Calculated properties

According to r²SCAN+D3(BJ), substitutional nitrogen on the sulfur site (site 6 of 6) in trigonal TaSn4S6Se4 in P3m1 (1-in-18 replacement) has a density of electronic states g(E) within roughly 0.4 eV on either side of the Fermi level of 0.281 states/eV per atom.
At the HSE06 level, monoclinic BaSrHfS4 in P2_1/m shows a formation energy per atom of -2.02 eV atom⁻¹.
According to PBEsol, trigonal Rb2LiRhBr6 in P-3m1 has a minimum optical phonon frequency ω_min at the Γ point (imaginary modes negative) of 25.39 cm⁻¹.
At the TASK level, the (100) surface of orthorhombic MgCdZnS3 in Imm2 (t_film = 7.9 Å) shows a calculated electronic band gap of 3.76 eV.
At the PBEsol+DMFT level, the (001) surface of YFe4Sn6 in I-42m (4.7 Å film) shows a largest long-lived d-shell local moment in the paramagnetic state of 2.433 μ_B and a maximum equal-time d-shell moment of 2.676 μ_B.
According to r²SCAN, a neutral copper antisite on the tin site (3-fold site) in trigonal ZrCuSn in P31m (calculated in a cell of 27 atoms) has a mean outward relaxation of the nearest neighbours around the defect of -0.146 Å and a max. displacement of host atoms of 0.162 Å.
According to HSE06, orthorhombic VWAsP in Pmn2_1 has a density of electronic states g(E) within roughly 0.2 eV on either side of the Fermi level of 0.419 states/eV per atom.
At the HISS+SOC level, the (100) surface of tetragonal LaAgO in P4/nmm (t_film = 10.0 Å) shows a calculated electronic band gap of 0.16 eV.